Task: estimate the r2SCAN+U result for MnZn2TeO6 (space group C2/c, #15).
Answer: first moment of the normalized zinc partial phonon density of states 187 cm⁻¹, first moment of the normalized manganese partial phonon density of states 194 cm⁻¹, first moment of the normalized tellurium partial phonon density of states 256 cm⁻¹ and first moment of the normalized oxygen partial phonon density of states 457 cm⁻¹